Simulation summary

r²SCAN+rVV10 run on Ga2AgAs in Pm finished: mean atomic volume = 19.9 Å3/atom
r²SCAN+rVV10 run on GaBAs2 in I-42d finished: mean atomic volume = 17.6 Å3/atom
DFT (r2SCAN) run on Ga2Hf2N in P6_3/mmc finished: mean atomic volume = 16.6 Å3/atom
DFT (r2SCAN) run on HfCuY2O6 in C2/c finished: mean atomic volume = 12.4 Å3/atom
DFT (r2SCAN) run on ZrTi2Co in Cmcm finished: mean atomic volume = 16.9 Å3/atom
r²SCAN+rVV10 run on Cd3Tl2Te4 in P-3m1 finished: mean atomic volume = 33.9 Å3/atom
r²SCAN+rVV10 run on BiInNbTe5 in P3 finished: mean atomic volume = 32.8 Å3/atom
hybrid DFT (HSE06) run on HfZrO4 in Cmmm finished: mean atomic volume = 12.7 Å3/atom